| crystal | system | functional | remark | C_Q (e²qQ/h) of ¹¹⁵In [MHz] |
|---|---|---|---|---|
| a-InGaZnO₄ (cooling rate 270 K/ps) | In atom (bonded to 6 O; 3.67 Å from the defect) at an O vacancy (charge +2; the missing O was bonded to 1 In, 1 Ga and 2 Zn; nearest metals In at 2.4 Å, Zn at 2.4 Å, Ga at 2.6 Å, Zn at 3.0 Å and Zn at 3.2 Å) | HSE06 on r²SCAN geometries | such values missed their lab check, which had only other elements; a learned potential made the glass | 102 |